DFT results

rock-salt MgO, point defect Ag_Mg, -1 charge state, 1 × 10²⁰ defects per cm³, at 300 K within the relaxation time approximation, excluding scattering by free carriers / PBEsol (partly with r2SCAN force constants) + T-matrix and Boltzmann transport (remark: the same calculation in r2SCAN missed its lab check on dopants that give free carriers; the defect's scattering is probably a little low) / frequency at which the cumulative κ_L reaches 50% of its total 6.6 THz / phonon MFP at 50% thermal conductivity accumulation 24 nm
3C-SiC (space group F-43m), Sr on C's site, charge +4, no free-carrier scattering, 1e20 defects/cm³, 300 K, relaxation-time approximation / r2SCAN + T-matrix and Boltzmann transport (remark: this method missed its lab check on dopants that give free carriers; the defect's scattering is probably a little low; rough, as an atom is too loosely held to be harmonic) / frequency at which the cumulative κ_L reaches 50% of its total 4.2 THz / phonon MFP at 50% thermal conductivity accumulation 370 nm
alpha-Ga2O3 (space group R-3c), point defect Ti_Ga, +1 charge state, 1 × 10²⁰ defects per cm³, at 300 K within the relaxation time approximation, excluding scattering by free carriers / HSE06 (partly with r2SCAN force constants) + T-matrix and Boltzmann transport (remark: the same calculation in r2SCAN missed its lab check on dopants that give free carriers; the defect's scattering is probably a little low) / frequency at which the cumulative κ_L reaches 50% of its total 2.6 THz / phonon MFP at 50% thermal conductivity accumulation 60 nm
ZB GaAs, point defect Se_As, +1 charge state, 1 × 10²⁰ defects per cm³, at 300 K within the relaxation time approximation, excluding scattering by free carriers / HSE06 (partly with r2SCAN force constants) + T-matrix and Boltzmann transport (remark: the same calculation in r2SCAN missed its lab check on dopants that give free carriers; the defect's scattering is probably a little low) / frequency at which the cumulative κ_L reaches 50% of its total 1.7 THz / phonon MFP at 50% thermal conductivity accumulation 220 nm